Calculated properties

## ordered In0.2Al0.8As0.2Sb0.8 in R3m, -0.75% uniaxial strain along [11-20]
PBEsol+D3(BJ) results
calculated band-gap energy: 0.00 eV

## Se2Sn in R-3m, at 4.5 GPa
vdW-DF3-opt1 results
calculated band-gap energy: 0.00 eV
measured: Se2Sn (CdI2 type (C6), P-3m1) at ambient pressure: band gap 1.0 eV (indirect)